First-principles data

formula  system  functional  Bader net charge Q<sub>ads</sub> [e]  adsorbate-induced work function change [eV]  highest harmonic vibrational frequency of the adsorbate [cm^-1]
Ru(dmpd)2 adsorbed on Ru(0001) precovered with 7.5 CO per nm²  1.59 nm² cell, dmpd: 2,4-dimethylpentadienyl  rev-vdW-DF2  0.61  -1.42  3130